DFT results

aqueous protolysis reaction [In(C$_2$H$_7$NO)(H$_2$O)$_4$]³⁺ ⇄ [In(C$_2$H$_7$NO)(OH)(H$_2$O)$_3$]²⁺ + H⁺, ligand, in any protonation state: ethanolamine by DLPNO-CCSD(T)/CBS//B3LYP-D4 plus ωB97M-V/SMD solvation with no outer waters and a literature proton hydration energy (remark: the same calculation in ωB97M-V/SMD missed its lab check; the method's mean absolute error on like measurements is 4.4 log units) => pKa value at 25 °C 0.0
4H-SiC, Mg$_{Si}$, 4H polytype, charge +1, spin 3/2, on the quasi-cubic site of Si, about C3v symmetry, nucleus: Si with 4 C at 1.86 to 1.88 Å, 1.86 Å from the atom with the most spin, mean of 6 alike by HSE06 hybrid DFT => N↑ − N↓ in the atom's Voronoi cell 0.002 electrons, N$_s$↑ − N$_s$↓ in the atom's PAW sphere -0.003 electrons, site-projected net spin of p character (PAW sphere) -0.004 electrons, d-projected spin magnetization within the atom's PAW sphere 0.009 electrons